Compound, Symmetry, Method, Volume [Å³ per atom]
Nb5MoGa2, P-4m2, r²SCAN, 16.8
CdZnGe2AsP3, P1, r²SCAN, 21.8